First-principles data

(110)-oriented SrTiO₃/BaTiO₃ perovskite superlattice, repeating sequence of 2 then 2 cation planes, unstressed cell by HSE06 on r2SCAN+rVV10 geometries (remark: not checked against measurements) => E − 0.5 E(perovskite SrTiO₃) − 0.5 E(perovskite BaTiO₃) 21.6 meV per formula unit